## lone Au adatom at a square-microfaceted A step on Ru(0001)
transition-state theory on PBEsol results
remark: the same calculation in r2SCAN+rVV10 missed its lab check on barriers
hop frequency per pathway along the bottom of the step at 25 °C: 50000 s⁻¹
hop frequency per pathway along the bottom of the step at 100 °C: 1.8e+06 s⁻¹
hop frequency per pathway along the bottom of the step at 250 °C: 1.1e+08 s⁻¹
hop frequency per pathway along the bottom of the step at 400 °C: 1e+09 s⁻¹